Calculated properties

Calculations on the silver gold neptunium oxide Ag2AuNpO6 [C2/m] with r2SCAN meta-GGA yield an electron mass parallel to the b-axis of 1.3 mₑ, a me* along c of 1.5 mₑ and an effective electron mass along a* of 34 mₑ.
Calculations on the rubidium barium neptunium sulfide RbBa2NpS5 [Immm] with r2SCAN+rVV10 yield an effective electron mass in the a direction of 1.1 mₑ and a me* along c of 33 mₑ.
With r2SCAN+rVV10, we obtain for BiInSeS2 [P21/m] an electron effective mass along a direction 12° from [101] of 0.17 mₑ, an electron mass parallel to the b-axis of 0.55 mₑ and a me* along [10−1] of 0.60 mₑ.
Calculations on Mg2FeO2(BO3) [Pbam] with r2SCAN+U yield a me* along c of 0.87 mₑ and an effective electron mass in the a direction of 37 mₑ.
Calculations on the cerium aluminum sulfide Ce3AlS6 [Cmc21] with r2SCAN meta-GGA yield an effective electron mass in the a direction of 9.0 mₑ, a me* along c of 11 mₑ and an electron mass parallel to the b-axis of 20 mₑ.
With r2SCAN+rVV10, we obtain for Tl2CdBr3Cl [Immm] a me* along c of 0.26 mₑ, an electron mass parallel to the b-axis of 0.41 mₑ and an effective electron mass in the a direction of 0.43 mₑ.
With r2SCAN+rVV10, we obtain for C6H8FeN4O3 [P-1] an electron effective mass along a direction 9° from [1−10] of 9.8 mₑ and an electron effective mass along a direction 13° from [11−1] of 44 mₑ.
Calculations on Tl3LaY2S6 [C2/m] with r2SCAN+rVV10 yield an electron effective mass at 3° from the normal to the ab plane of 1.0 mₑ, an effective electron mass at 3° to the a direction of 1.2 mₑ and an electron mass parallel to the b-axis of 1.3 mₑ.